With r2SCAN meta-GGA, we obtain for a neutral Mg vacancy in Ag₄Mg₆Ba (space group P-6m2, No. 187) (at the Mg-rich extreme) an E_f of 0.86 eV.